{"compound": "(101)-oriented α-cristobalite SiO₂ with 4.9 single surface silanol groups per square nanometer", "system": "etch step (*NH)SiF2(CH3) + H2O(g) → *NH2 + SiF2(CH3)(OH)(g) (H2O breaking the last Si-N back bond), 1.63 nm² cell", "method": "r2SCAN+rVV10", "remark": "this method missed its lab check on barriers", "energy barrier from the adsorbed reactants to the transition state [eV]": 1.18, "barrier height relative to the separated reactants [eV]": 0.52, "transition-state energy relative to the adsorbed products [eV]": 1.20}